Computed values

* AlB3N4 (Pm), +1.8% shear strain between [100] and [010]: DFT-PBEsol energy relative to the unstrained cell 1.590 meV/atom, shear stress 3.750 GPa
* Au₂BrI (Amm2), ε_biax = +2% in the (010) plane: r2SCAN+rVV10 (remark: doubtful: it includes the strain energy of another functional's geometry) energy relative to the unstrained cell 5.245 meV/atom
* Si₂GeSn (P3m1), -2.25% strain applied along the [11̄00] axis: GFN1-xTB (tight binding) energy relative to the unstrained cell 3.543 meV/atom, uniaxial stress, positive in tension -1.972 GPa
* In₂NAs (R3m), ε_biax = -1% in the (0001) plane: PET-OMat-S (machine-learned potential) energy relative to the unstrained cell 1.527 meV/atom, mean in-plane stress, positive in tension -1.123 GPa
* BaCaF₄ (R3̄m), ε_biax = +2% in the (0001) plane: DFT-PBE energy relative to the unstrained cell 3.267 meV/atom, mean in-plane stress, positive in tension 1.758 GPa
* Mg3Zn3S5Se (P3m1), -2.25% uniaxial strain along [11-20]: PET-MAD-S 1.6 (machine-learned potential) energy relative to the unstrained cell 2.522 meV/atom, uniaxial stress, positive in tension -1.686 GPa
* Fe₄Ni (C2/m), ε_biax = +3% in the (100) plane: DFT-PBEsol (remark: doubtful: it includes the strain energy of another functional's geometry) energy relative to the unstrained cell 21.99 meV/atom
* cubic BaTiO₃, sheared by +1.12% between the [001] and [110] axes: DFT-PBE energy relative to the unstrained cell 0.606 meV/atom, shear stress 1.344 GPa
* SrMg₃ (P6₃/mmc), +2.25% (0001) biaxial strain, out-of-plane dimension fixed: MACE-MPA-0 (machine-learned potential) energy relative to the unstrained cell 3.803 meV/atom, mean in-plane stress, positive in tension 0.858 GPa
* half-Heusler TiCoSb, ε_biax = +2.4% in the (111) plane: DFT-PBE energy relative to the unstrained cell 14.02 meV/atom, mean in-plane stress, positive in tension 5.507 GPa
* HfTi₂VO₈ (Pmmm), sheared by +5.4% between the [010] and [001] axes: CHGNet 0.3.0 (machine-learned potential) energy relative to the unstrained cell 3.480 meV/atom, shear stress 1.856 GPa
* WMo₃S₆Se₂ (P3m1), ε_biax = +3% in the (0001) plane: PET-OMAD-S+D3(BJ) (machine-learned potential) energy relative to the unstrained cell 25.88 meV/atom, mean in-plane stress, positive in tension 7.815 GPa
* Nb₈As₃P₅ (Cm), ε_biax = +1% in the (001) plane: PET-OMat-S (machine-learned potential) energy relative to the unstrained cell 2.946 meV/atom, mean in-plane stress, positive in tension 2.695 GPa
* In₂O₃ (C2/m), +2% (100) biaxial strain, out-of-plane dimension fixed: DFT-r2SCAN energy relative to the unstrained cell 10.51 meV/atom, mean in-plane stress, positive in tension 6.416 GPa
* Ag2InGaS4 (I-4), +5.4% shear strain between [001] and [100]: PET-OMAD-S (machine-learned potential) energy relative to the unstrained cell 4.804 meV/atom, shear stress 1.301 GPa
* SrCa₂F₆ (P3̄m1), ε_biax = -1.2% in the (0001) plane: PET-MAD-S 1.6 (machine-learned potential) energy relative to the unstrained cell 1.742 meV/atom, mean in-plane stress, positive in tension -1.608 GPa
* Zn₃CdS₂SeTe (Cm), ε_biax = +1% in the (001) plane: Stillinger-Weber (force field) energy relative to the unstrained cell 1.964 meV/atom, mean in-plane stress, positive in tension 1.314 GPa
* rutile TiO₂, ε_biax = +0.5% in the (001) plane: revPBE energy relative to the unstrained cell 0.509 meV/atom, mean in-plane stress, positive in tension 1.496 GPa
* MoTe₂, 2D sheet, uniaxial strain εyy = +0.75%, y in-plane and ⊥ shortest lattice vector: PET-OMAD-S (machine-learned potential) energy relative to the unstrained cell 0.525 meV/atom, uniaxial stress, positive in tension 0.623 N/m
* Mg4SnSiO8 (F-43m), +3% biaxial strain in the (001) plane: DFT-PBE energy relative to the unstrained cell 12.12 meV/atom, mean in-plane stress, positive in tension 5.961 GPa
* Cs₆OCl₄ (R3̄c), ε_biax = +1% in the (0001) plane: PET-OMat-S+D3(BJ) (machine-learned potential) energy relative to the unstrained cell 0.571 meV/atom, mean in-plane stress, positive in tension 0.227 GPa
* MgHfTa2O8 (C2), -0.5% uniaxial strain along [001]: SevenNet-l3i5 (machine-learned potential) energy relative to the unstrained cell 0.237 meV/atom, uniaxial stress, positive in tension -1.340 GPa
* SnSi₃ (Fmm2), +3% strain applied along the [001] axis: DFT (LDA) energy relative to the unstrained cell 6.042 meV/atom, uniaxial stress, positive in tension 2.767 GPa
* Ge₉C (Cm), ε_biax = +3% in the (010) plane: DFT-PBEsol (remark: doubtful) energy relative to the unstrained cell 19.21 meV/atom
* 1T-SnSSe, ε_biax = +0.5% in the (0001) plane: PBE+D3(BJ) energy relative to the unstrained cell 0.471 meV/atom, mean in-plane stress, positive in tension 0.636 GPa
* zinc-blende SiC, sheared by +3% between the [001] and [110] axes: MEAM (force field) energy relative to the unstrained cell 3.945 meV/atom, shear stress 4.071 GPa
* YGaN₂ (P3m1), ε_biax = -1.2% in the (0001) plane: DFT-PBE (remark: doubtful: it includes the strain energy of another functional's geometry) energy relative to the unstrained cell 6.295 meV/atom
* CdCl2, sheet, +2% biaxial strain in its plane: PW91 energy relative to the unstrained cell 3.521 meV/atom, mean in-plane stress, positive in tension 0.736 N/m
* MgZnO₂ (P4̄m2), ε_biax = -1.2% in the (100) plane: RPBE energy relative to the unstrained cell 2.744 meV/atom, mean in-plane stress, positive in tension -2.336 GPa
* SiC₇ (P4̄3m), ε_biax = +1.6% in the (001) plane: GFN1-xTB (tight binding) energy relative to the unstrained cell 8.038 meV/atom, mean in-plane stress, positive in tension 11.37 GPa
* Sn₂Pt₂S₄Te₃Se, 2D sheet, uniaxially strained by +4.5% along a shortest lattice vector: MACE-MPA-0 (machine-learned potential) energy relative to the unstrained cell 13.78 meV/atom, uniaxial stress, positive in tension 2.345 N/m
* LuMnHg2 (P4/mmm), -1% biaxial strain in the (100) plane: MACE-MPA-0 (machine-learned potential) energy relative to the unstrained cell 0.838 meV/atom, mean in-plane stress, positive in tension -0.589 GPa